Computed values

Q: What does r²SCAN+D3(BJ) give for Na2CdTiO4 (I-4)?
A: The m<sub>e</sub>* is 0.65 m₀.

Task: estimate the LAK result for Si<sub>7</sub>C (Pmm2) ([100] axis strained by -2.4%, remaining dimensions unchanged).
Answer: strain energy per atom 7.295 meV per atom and σ (uniaxial, tension positive) -5.439 GPa

Task: estimate the HSE06 hybrid DFT result for Ga<sub>4</sub>P<sub>3</sub>As (Pmm2).
Answer: E<sub>f</sub> -0.50 eV per atom

Q: What does r²SCANh give for Ba<sub>4</sub>SeTe<sub>3</sub> (Pmmm)?
A: The calculated band gap is 2.50 eV.